Simulation summary

amorphous In-Ga-Zn-O (In:Ga:Zn = 2:1:2), In atom (bonded to 5 O; 2.86 Å from the defect) at interstitial H (charge -1; as a hydroxyl; nearest metals In at 2.6 Å, Zn at 2.7 Å, In at 2.7 Å, In at 2.7 Å and In at 2.8 Å) by r²SCAN (remark: such values missed their lab check, which had only other elements; a learned potential made the glass; it may ionize in a larger cell; metals trap two of the electrons, and in HSE06 such forms are almost never as stable as charge +1; includes a lasting rearrangement of the glass) => quadrupole coupling C_Q of ¹¹⁵In 303 MHz, field-gradient asymmetry η 0.21
adsorbed H2 on bare Cu(111), adsorbed as the whole molecule, 1.14 per square nanometre by r2SCAN+rVV10 (remark: at best metastable, as a reacted form is lower in r2SCAN+rVV10) => deformation energy of the surface 0.00 eV, deformation energy of the adsorbate 0.00 eV, interaction energy of the deformed adsorbate and surface -0.04 eV, nonlocal dispersion term of the adsorption energy -0.04 eV, zero-point energy change on adsorption 0.02 eV, highest harmonic wavenumber of the adsorbate 4345 cm-1
an extra N atom in amorphous Ti42Si8N50, mean over cells, without zero-point energy by PBEsol on rescaled r2SCAN geometries (remark: not checked against measurements; exchange with the host's own atoms wasn't searched, and may be easier; for H in metallic glasses such barriers are mostly above the measured ones; a learned potential made the glass) => activation energy of permeation (per atom, from N2 gas) 0.88 eV
amorphous In-Ga-O with In:Ga = 1:2, O atom (of a hydroxyl; neighbours Ga at 1.97 Å (which has 5 O), Ga at 1.99 Å (6 O); H at 0.970 Å; 0.97 Å from the defect) at interstitial H (charge +1; as a hydroxyl; nearest metals Ga at 2.5 Å, Ga at 2.5 Å, Ga at 2.7 Å, Ga at 3.3 Å and Ga at 3.5 Å) by HSE06 ΔSCF on r2SCAN geometries (remark: a learned potential made the glass; without the cell's charged background, about 0.2 eV higher per unit of positive charge) => core-level O 1s binding-energy shift (relative to its element's mean in the defect-free film) 1.61 eV
amorphous In-Ga-O with In:Ga = 1:5, O atom (neighbours Ga at 1.86 Å (which has 4 O), Ga at 1.88 Å (4 O), Ga at 1.96 Å (3 O); 2.9 Å from the defect) at an O vacancy (charge 0; the missing O was bonded to 3 Ga; nearest metals Ga at 1.4 Å, Ga at 1.5 Å, Ga at 2.3 Å, Ga at 2.7 Å and Ga at 3.4 Å) by HSE06 on r2SCAN geometries (remark: such values missed their lab check; a learned potential made the glass; includes a lasting rearrangement of the glass) => quadrupole coupling C_Q of ¹⁷O 6.73 MHz, field-gradient asymmetry η 0.26
amorphous In-Ga-Zn oxide (In:Ga:Zn = 1:2:1), O vacancy (charge +1; the missing O was bonded to 1 In and 2 Ga; nearest metals Ga at 1.8 Å, Ga at 2.3 Å, In at 3.3 Å, In at 3.3 Å and Ga at 3.5 Å) by HSE06 on r2SCAN geometries (remark: not checked against measurements; a learned potential made the glass; this form is never the stable one in HSE06) => standard deviation of the whole ESR pattern from In, Ga and H hyperfine splittings 147.4 mT, standard deviation of the whole ESR pattern from In, Ga and H hyperfine splittings (without the nucleus that adds most) 5.2 mT, participation ratio of the spin (as a share of a cell of about 170 atoms) 0.017
monoclinic HfO2 (P21/c), Nb on Hf's site by r²SCAN (remark: the spin is unsure) => local moment on the Nb atom (charge -2, in its PAW sphere) 0.89 μB
4H-silicon carbide, O-on-C substitution (O_{C}), h configuration on the C sublattice, M(q = +2) = 0 μ_B, M(q = +1) = 1 μ_B by HISS (remark: such values missed their lab check) => emission width at 0 K (hole capture at charge +1) 0.40 eV